According to SevenNet-0 (machine-learned potential), K2SrPbSi2O7 (space group P3) has a lowest optical phonon frequency at Γ (imaginary shown as negative) of -71.83 cm⁻¹.
At the r2SCAN meta-GGA level, Nb2Mo2AgCu3 (space group P4mm) (+0.8% biaxial strain in the (001) plane) shows a D(E) averaged from about 0.2 eV below to about 0.2 eV above E_F of 0.742 states/eV per atom, a total energy per atom referenced to zero strain of 1.618 meV per atom and an average in-plane stress (σ_xx + σ_yy)/2 (tensile > 0) of 2.398 GPa.